Task: estimate the PBEsol result for monoclinic Ge1 Ni1 Pt1 Si1 (Pm) (1:1 superlattice) (remark: doubtful: it includes the strain energy of another functional's geometry).
Answer: energy of formation -0.52 eV/atom

Task: estimate the AM05 result for cubic H7 Hf4 O1 (P-43m) (remark: doubtful: it includes the strain energy of another functional's geometry).
Answer: energy of formation -0.90 eV/atom